Calculations on a Ga atom (bonded to 5 O at 1.84 to 2.05 Å) in InGaZnO4 (amorphous, low density, 5.53 g/cm³) (defect-free, quenched sample 7) with HSE06 on r2SCAN geometries (remark: such values missed their lab check; a learned potential made the glass) yield a ⁷¹Ga C_Q of -12.6 MHz.